r2SCAN gives La2Be2GeO7 [P-421m] a phonon cutoff frequency of 996 1/cm, a zone-center wavenumber νLO of the highest longitudinal mode of 992 1/cm, an average phonon frequency of 417 1/cm, a Debye temperature from the first moment of the phonon density of states of 800 K, a largest gap in the vibrational density of states (VDOS) of 62 1/cm and a zero-point vibrational energy of 77.6 meV atom⁻¹.

r2SCAN predicts that BaRu2Xe5F22 [Fmmm] has a phonon cutoff frequency of 689 1/cm and a zone-center wavenumber νLO of the highest longitudinal mode of 687 1/cm.

r2SCAN gives Li4(BH4)(NH2)3 [I2_13] a phonon cutoff frequency of 3498 1/cm, an average phonon frequency of 1007 1/cm, a Debye temperature from the first moment of the phonon density of states of 1931 K, a largest gap in the vibrational density of states (VDOS) of 968 1/cm, a zero-point vibrational energy of 187.2 meV atom⁻¹ and a mass-specific isochoric heat capacity at 298 K of 2.56 kJ/(kg K).

r2SCAN predicts that MgHgS2 [Cm] has a phonon cutoff frequency of 380 1/cm, a zone-center wavenumber νLO of the highest longitudinal mode of 380 1/cm, an average phonon frequency of 195 1/cm, a Debye temperature from the first moment of the phonon density of states of 374 K, a largest gap in the vibrational density of states (VDOS) of 19 1/cm and a zero-point vibrational energy of 36.3 meV atom⁻¹.

r2SCAN gives CaTeO3 [P2_1] a phonon cutoff frequency of 806 1/cm, a zone-center wavenumber νLO of the highest longitudinal mode of 805 1/cm, an average phonon frequency of 320 1/cm, a Debye temperature from the first moment of the phonon density of states of 614 K, a largest gap in the vibrational density of states (VDOS) of 225 1/cm and a zero-point vibrational energy of 59.5 meV atom⁻¹.

r2SCAN predicts that double perovskite La2ZnRhO6 (remark: may be too low, without LO-TO splitting) has a phonon cutoff frequency of 651 1/cm.

r2SCAN+U+rVV10 gives W2OF8 [P1] a phonon cutoff frequency of 974 1/cm, a zone-center wavenumber νLO of the highest longitudinal mode of 974 1/cm, an average phonon frequency of 316 1/cm, a Debye temperature from the first moment of the phonon density of states of 606 K, a largest gap in the vibrational density of states (VDOS) of 142 1/cm and a zero-point vibrational energy of 58.8 meV atom⁻¹.

r2SCAN+rVV10 gives Cs2NaInCl6 [Fm-3m] a phonon cutoff frequency of 304 1/cm, a zone-center wavenumber νLO of the highest longitudinal mode of 301 1/cm, an average phonon frequency of 129 1/cm, a Debye temperature from the first moment of the phonon density of states of 247 K, a largest gap in the vibrational density of states (VDOS) of 12 1/cm and a zero-point vibrational energy of 23.9 meV atom⁻¹.

r2SCAN gives fluoborite (Mg3(BO3)F3) a phonon cutoff frequency of 1378 1/cm, an average phonon frequency of 449 1/cm, a Debye temperature from the first moment of the phonon density of states of 861 K, a largest gap in the vibrational density of states (VDOS) of 274 1/cm, a zero-point vibrational energy of 83.4 meV atom⁻¹ and a mass-specific isochoric heat capacity at 298 K of 0.924 kJ/(kg K).

r2SCAN predicts that AgMnCrS4 [Imma] (remark: may be too low, without LO-TO splitting) has a phonon cutoff frequency of 382 1/cm.

r2SCAN predicts that α-Mg2V2O7 [P2_1/c] has a phonon cutoff frequency of 1025 1/cm, a zone-center wavenumber νLO of the highest longitudinal mode of 1025 1/cm, an average phonon frequency of 423 1/cm, a Debye temperature from the first moment of the phonon density of states of 811 K, a largest gap in the vibrational density of states (VDOS) of 96 1/cm and a zero-point vibrational energy of 78.6 meV atom⁻¹.

r2SCAN predicts that SrSc(BO3)2 [R-3] (remark: may be too low, without LO-TO splitting) has a phonon cutoff frequency of 1242 1/cm.

r2SCAN+U gives MnSiF6 [R-3] a phonon cutoff frequency of 842 1/cm, a zone-center wavenumber νLO of the highest longitudinal mode of 841 1/cm, an average phonon frequency of 361 1/cm, a Debye temperature from the first moment of the phonon density of states of 693 K, a largest gap in the vibrational density of states (VDOS) of 112 1/cm and a zero-point vibrational energy of 67.2 meV atom⁻¹.

r2SCAN predicts that Ba2Sc2O5 [Pbam] has a phonon cutoff frequency of 730 1/cm, a zone-center wavenumber νLO of the highest longitudinal mode of 730 1/cm, an average phonon frequency of 288 1/cm, a Debye temperature from the first moment of the phonon density of states of 553 K, a largest gap in the vibrational density of states (VDOS) of 27 1/cm and a zero-point vibrational energy of 53.6 meV atom⁻¹.

r2SCAN+U predicts that K2NiO2 [I4/mmm] has a phonon cutoff frequency of 891 1/cm, a zone-center wavenumber νLO of the highest longitudinal mode of 891 1/cm, an average phonon frequency of 234 1/cm, a Debye temperature from the first moment of the phonon density of states of 450 K, a largest gap in the vibrational density of states (VDOS) of 407 1/cm and a zero-point vibrational energy of 43.6 meV atom⁻¹.

r2SCAN predicts that ZnSnGe2O6 [C2/c] has a phonon cutoff frequency of 944 1/cm, a zone-center wavenumber νLO of the highest longitudinal mode of 944 1/cm, an average phonon frequency of 356 1/cm, a Debye temperature from the first moment of the phonon density of states of 683 K, a largest gap in the vibrational density of states (VDOS) of 156 1/cm and a zero-point vibrational energy of 66.2 meV atom⁻¹.